First-principles data

Crystal & Symmetry & System & Theory & Remark & Result & measured \\
\hline
orthorhombic LiTi$_{2}$O$_{4}$(010) slab & Imm2 & slab thickness = 10.0 Å & PBEsol & - & E$_{vac}$ − E$_{F}$ 3.05 eV & - \\
trigonal FePtNi(11-20) slab & P3m1 & slab thickness = 5.3 Å & PBEsol & - & mean nearest-neighbour distance 2.412 Å; height difference between the highest and lowest nuclei in the film 3.987 Å; shortest interatomic distance 2.340 Å & - \\
LHO pyrochlore & - & - & PBE & - & hole effective mass m$_{h}$* harmonically averaged over directions 0.746 mₑ; maximum zone-centre vibrational frequency of the computational cell 727.9 cm^-1 & - \\
gamma-GaSe & R3m & - & PBE+D3 & - & hole effective mass m$_{h}$* harmonically averaged over directions 0.258 mₑ & GaSe (phase not stated): hole mass = 0.5 m_e (density-of-states, approximate value, p-type, Hall constant) \\
monoclinic InGa$_{2}$Al$_{2}$Sb$_{5}$ & Cm & $\mathrm{Sb_{Ga}}^{0}$ (site 1 of 2), 30-atom cell, chemical potentials of the pure elements & PET-OMat-S (machine-learned potential) & - & energy of formation 1.42 eV & - \\
monoclinic MgCd$_{2}$Hg$_{2}$S$_{2}$Te$_{3}$ & Cm & - & r²SCAN & doubtful: it includes the strain energy of another functional's geometry & energy relative to the composition-weighted average of Cd$_{3}$Hg$_{2}$S$_{2}$Te$_{3}$ and Mg$_{3}$Hg$_{2}$S$_{2}$Te$_{3}$ in their Cm forms -22.64 meV/atom & - \\
chalcopyrite copper thiogallate(110) slab & - & slab thickness = 7.5 Å & PBEsol+D3 & - & calculated E$_{gap}$ 1.71 eV & bulk CuGaS2 (chalcopyrite, I-42d): band gap = 2.44 eV \\
ScAg & - & (110) thin film, roughly 10 angstroms thick & rev-vdW-DF2 & - & density of states N(E) averaged over approximately E$_{F}$ ± 0.2 eV 1.105 states/eV per atom & - \\
monoclinic GeHfO$_{4}$(010) slab & P2$_{1}$/m & slab thickness = 5.8 Å & HSE06@PBE & - & EA 2.83 eV & - \\
rhombohedral Al$_{6}$O & R-3m & $\mathrm{N_{O}}$, 1-in-4 replacement & LDA & doubtful: it includes the strain energy of another functional's geometry & substitution energy E$_{sub}$ 3.39 eV & - \\
tetragonal WSi2 & I4/mmm & neutral H interstitial, under +1% of biaxial strain in the (001) plane, 27-atom cell & PBE & - & maximum change in position of a host atom 0.153 Å & - \\
orthorhombic SnPtS$_{4}$(110) slab & Imma & slab thickness = 10.2 Å & PBE0@PBE & - & EA 4.80 eV & - \\